When F2 adsorbed on hydroxylated anatase TiO2(001), with 4.7 terminal OH per nm² (coverage 0.78 per nm², reacted: split into 2 × F (on Ti), 1 F-F bond opened) is calculated with rev-vdW-DF2//r2SCAN+rVV10 (remark: not checked against measurements; the real surface's reconstruction is left out; other products may be lower), the ΔE_ads, reactive, from the gas phase (exothermic < 0) is -2.15 eV.

When the reaction PH2(a) → PH(a) + H(a) on δ-Ni2Si(100), Ni termination, b < a < c axis convention is calculated with r2SCAN+rVV10//rev-vdW-DF2 (remark: not checked against measurements), the energy change of the surface reaction, each species adsorbed on its own is 0.14 eV.

When the formation of the H2O⁺/GeCl2⁻ ion pair in electron collisions with free GeCl2(OH2) molecules is calculated with r2SCAN-D4//ωB97X-D3(BJ) (remark: not checked against measurements), the thermochemical onset at 0 K is 11.41 eV.

We ran r²SCAN on a near-interface Si dangling bond (three Si–O back bonds) in polar-face 4H-SiC/SiO2 after H addition (4.6 Å into the amorphous SiO2 from interface 1, the Si face (0001) of 4H-SiC against SiO2) (remark: one site in one model; a lower structure may be missing; the same calculation in HSE06 missed its lab check) and found that its dissociation energy for release of a free H atom, defect charge q = 0 in both initial and final states is 4.26 eV, its E_bind relative to an isolated H atom (Fermi energy at the 4H-SiC VBM, positive for exothermic binding) is 2.76 eV, its H binding energy E_b (free-atom reference, positive if bound, E_F at 4H-SiC midgap) is 4.06 eV and its E_b vs. free H atom (E_F = E_c of 4H-SiC, > 0 if bound) is 4.26 eV.

We ran r2SCAN+rVV10 on V adatom on free-standing DV-graphene with 4 rim C atoms exchanged for N (where the adatom comes to rest) and found that its QTAIM charge of V is 1.51 e, its Hirshfeld spin population of V, N↑ − N↓ is 2.43 μ_B, its total magnetic moment is 3 μ_B and its minimum V–N separation is 1.97 Å.

When the gas-phase dissociative electron attachment e⁻ + PtHMe3 → PtHMe2⁻ + CH3 is calculated with CCSD(T)//ωB97X-D3(BJ) (remark: not checked against measurements), the thermochemical onset at 0 K is -0.30 eV.

When a boron-on-indium substitution (B_In) in zinc-blende InP (T_d configuration in charge state 0) is calculated with r²SCAN, the B–P separation averaged over 4 neighbours of the defect's boron atom (64-site supercell, single-k-point sampling) is 2.103 Å and the total spin magnetic moment is 0 μ_B.

We ran RPBE//rev-vdW-DF2 on MoOI3(a) → MoOI2(a) + I(a) on the Mo(110) surface with a preadsorbed silicon density of 14.3 atoms/nm² (slab cell with a surface area of 1.12 nm²) and found that its activation energy from the adsorbed reactant is 0.41 eV and its coverage-induced shift of the transition-state energy from its clean-surface value, both relative to the gas phase is 3.52 eV.

When the reaction Al(CH3CH(CH2)CH3)Cl2* → AlCl2* + CH3CH(CH2)CH3* on Al/Rh-terminated RhAl(110) is calculated with rev-vdW-DF2 (remark: an earlier saddle may be higher), the d(Al–C) at the transition state for the bond being cleaved is 3.11 Å, the abs(ν_imag) at the TS, rigid slab is 10 cm⁻¹, the q_Bader(ads) at the TS is 0.25 e and the ΔZPE‡ (forward) is -0.03 eV.

When the elementary step SiHOCH3* → SiOCH3* + H* on the Si-terminated (210) surface of HfSi (cell with b < c < a) is calculated with harmonic transition-state theory on r2SCAN+rVV10//rev-vdW-DF2 (remark: the same calculation in rev-vdW-DF2 missed its lab check on barriers), the log10 k_fwd (s⁻¹) at 200 °C is 7.3, the log10 k_fwd (s⁻¹) at 300 °C is 8.4, the log10 k_fwd (s⁻¹) at 400 °C is 9.1 and the log10(k_rev/s⁻¹) at 300 °C, per site at unit coverages is 11.1.

When Mo(NtBu)2(NMe2)2 adsorbed on Ru(0001), with a quarter layer of O in hcp hollows (2×2) (coverage 0.57 per nm², intact) is calculated with r2SCAN+rVV10, the surface deformation energy is 1.12 eV, the ΔE_def of the adsorbate is 3.76 eV, the adsorbate-slab interaction energy, excluding deformation energies is -8.23 eV and the E_c^nl contribution to E_ads is -1.80 eV.

We ran rev-vdW-DF2 on adsorbed (CH3)3CN on Si-terminated tetragonal MoSi2(112) and found that its net Bader charge of the adsorbate is -1.42 e, its adsorption-induced work function change at a coverage of one adsorbate per 1.24 nm² is -0.52 eV and its highest-frequency harmonic mode of the adsorbate is 3016 cm⁻¹.